Calculated properties

With r2SCAN+SOC, we obtain for Va_Ca× in monoclinic CaY2HfP4 (P2/m, No. 10) (32 atoms/cell) a density of states within about 0.4 eV of the Fermi level of 0.272 states/eV per atom.

Calculations on tetragonal K3InBr4 (I4/mmm, No. 139) with MACE-MPA-0 (machine-learned potential) yield a shear modulus (Hill average) of 6.73 GPa, a Young's modulus (Hill average) of 17.63 GPa, an elastic constant C11 of 32.21 GPa, an elastic constant C12 of 7.46 GPa, an elastic constant C13 of 6.99 GPa and an elastic constant C33 of 31.23 GPa.

With AM05, we obtain for Ga_In× in tetragonal InGa2Te4 (I-4, No. 82) (35 atoms/cell) a density of states within about 0.4 eV of the Fermi level of 0.492 states/eV per atom.

Calculations on monoclinic Sn8Bi2As3P (Pm, No. 6) with HSE06 (remark: doubtful: it includes the strain energy of another functional's geometry) yield an energy of formation of 0.1 eV/atom.

With LDA, we obtain for S_Sb× in rhombohedral Bi2Sb2S3 (R-3m, No. 166) (28-atom cell, μi = μi(pure element)) (remark: doubtful: it includes the strain energy of another functional's geometry) a defect formation energy of -0.1 eV.

With HSE06@PBE, we obtain for the antifluorite Li2S(110) surface (Fm-3m, No. 225) (thickness t = 10.1 Å) a calculated smallest direct gap of 4.401 eV.

Calculations on Va_Al× in hexagonal Ti2Cu3Al (P63/mmc, No. 194) (36 atoms/cell) with SOGGA yield a density of states within about 0.4 eV of the Fermi level of 0.975 states/eV per atom, a spin polarisation near the Fermi level of 23.23 % and a largest spin moment on one atom of 0.920 μB.

With PET-OMat-S (machine-learned potential), we obtain for tetragonal Y5CuTe4 (I4/m, No. 87) (remark: without LO-TO splitting) a top optical phonon of 174 cm-1.

Calculations on Mg substituting for Al (site 2 of 3) in InAl6N7 (Imm2) (16.7% Mg) with r²SCAN yield a net spin moment of the cell of 1 μB and a largest spin moment on one atom of 0.469 μB.

With r²SCAN, we obtain for the monoclinic Sc5S2(001) surface (C2/c, No. 15) (thickness t = 6.2 Å) a mean distance to the nearest neighbour of 2.572 Å, a distance between the film's outermost nuclei of 4.978 Å and a shortest distance between two atoms of 2.522 Å.

With LDA, we obtain for hexagonal Mg3YZn3 (P63/m, No. 176) a calculated band gap of 0.0 eV.

With HSE06+D3(BJ), we obtain for monoclinic W4S4TeSe3 (Cm, No. 8) (remark: doubtful: it includes the strain energy of another functional's geometry) an energy of mixing from WSSe and WSTe in the P-6m2 structure of 1.951 meV/atom.

Calculations on Br_C in rhombohedral Ti3AlC (R-3m, No. 166) (1/7 substitution) with r2SCAN+SOC (remark: doubtful: it includes the strain energy of another functional's geometry) yield a substitution energy of 5.1 eV.

Calculations on Va_Al× in tetragonal Ti4Fe5Al (P4/mmm, No. 123) (40 atoms/cell) with r²SCAN (remark: doubtful: a label or description may not fit the structure that was computed) yield a mean outward shift of the defect site's first shell of neighbours of -0.075 Å.

Calculations on a neutral Lu vacancy in FrLuO2 (P63/mmc) (32-atom cell) with HSE06 (remark: doubtful: the cell's symmetry or starting geometry may have kept it from a lower structure) yield a calculated widest gap near the Fermi level of 2.686 eV, a calculated gap between filled and empty levels of 0.000 eV, a net spin moment of the cell of 3 μB and a largest spin moment on one atom of 0.442 μB.

With r2SCAN+SOC, we obtain for Va_Zn× (site 2 of 3) in tetragonal Ba2Au3Zn4Al (P-4m2, No. 115) (40-atom cell, μi = μi(pure element)) a defect formation energy of 0.7 eV.